Computed values

We ran DD-PBE0 on HSE06 geometries on antimony on the aluminum site in α-Al2O3 (R-3c) (charge +1, spin 1/2, about C3 symmetry, nucleus: Al with 6 O at 1.84 to 1.98 Å, 3.25 Å from the atom with the most spin, mean of 3 alike) (remark: this charge is never the stable one) and found that its ²⁷Al quadrupolar coupling constant is 2.59 MHz and its Voronoi spin population of the atom is 0.000 electrons.